{"compound": "alpha-quartz silica", "space_group": "P3₂21", "system": "silicon-site germanium neighboring oxygen-site nitrogen, charge +1, spin 1, about C1 symmetry, nucleus: O with 2 Si at 1.58 to 1.64 Å, 2.67 Å from the atom with the most spin", "method": "HSE06", "oxygen-17 hyperfine interaction tensor eigenvalue closest to zero [MHz]": 1.59, "¹⁷O A-tensor eigenvalue of intermediate magnitude [MHz]": 2.50, "largest-magnitude principal value of the ¹⁷O hyperfine tensor [MHz]": -5.67, "core correction A1c to the ¹⁷O Fermi-contact hyperfine coupling [MHz]": 2.24}